orthorhombic OsB2 by WC -> density of states within about 0.2 eV of the Fermi energy 0.208 states/eV per atom